Within DFT-r2SCAN, CuTaMoO6 (space group P21) is found to have a net magnetic moment μ of 0.00 Bohr magnetons per atom.
Within DFT-HSE06, LaMnBiO (space group P4/nmm) is found to have a net magnetic moment μ of 0.00 Bohr magnetons per atom.
VO2H (space group Cmc21) was studied in r2SCAN+rVV10, where its net magnetic moment μ equals 0.00 Bohr magnetons per atom.
Nb3Re4Al2 (space group I4/mmm) was studied in DFT-r2SCAN, where its net magnetic moment μ equals 0.00 Bohr magnetons per atom.
Mg7Ge2Bi2 (space group P-4m2) was studied in DFT-HSE06, where its net magnetic moment μ equals 0.00 Bohr magnetons per atom.
Au3GdO6 (space group C2/m) was studied in DFT-r2SCAN (remark: the magnetic order is undecided), where its net magnetic moment μ equals 0.70 Bohr magnetons per atom.
Within r2SCAN+rVV10, ThMn2LaTe8 (space group P4mm) is found to have a net magnetic moment μ of 0.00 Bohr magnetons per atom.
Within r2SCAN+rVV10, Sc2PdNa6O7 (space group P-1) is found to have a net magnetic moment μ of 0.00 Bohr magnetons per atom.